Simulation summary

hexagonal LaPdSi in P6$_3$/mmc, No. 194 / PET-OMat-S (machine-learned potential) / ΔE$_f$: -0.92 eV/atom
monoclinic Ag$_3$Sc$_3$Se$_2$Te$_4$ in C2/m, No. 12 / PET-MAD-S 1.6+D3(BJ) (machine-learned potential) / ΔE$_f$: -1.07 eV/atom
CsSnFBr2 in P21/m / PET-MAD-S 1.6 (machine-learned potential) / ΔE$_f$: -1.90 eV/atom
tetragonal IrNi$_5$Zn$_4$ in P4/mmm, No. 123 / DFT-PBEsol / ΔE$_f$: -0.20 eV/atom